First-principles data

Within an optimally tuned hybrid (PBE-based), Cu2P4S11 in C2 is found to have a tuned percentage of short-range HF exchange of 32.1 % and a mean-square spread of the Wannier orbital chosen for optimal tuning of 1.97 Å².

Within an optimally tuned hybrid (PBE-based), CuLuSrTe3 in Cmcm is found to have a tuned percentage of short-range HF exchange of 36.0 % and a mean-square spread of the Wannier orbital chosen for optimal tuning of 3.05 Å².

Within an optimally tuned hybrid (PBE-based), LiK2Sb3O9 in P-3 is found to have a tuned percentage of short-range HF exchange of 27.6 % and a mean-square spread of the Wannier orbital chosen for optimal tuning of 0.91 Å².

Within an optimally tuned hybrid (PBE-based), GaZn2AgS4 in Pmn2_1 is found to have a tuned percentage of short-range HF exchange of 29.8 % and a mean-square spread of the Wannier orbital chosen for optimal tuning of 2.09 Å².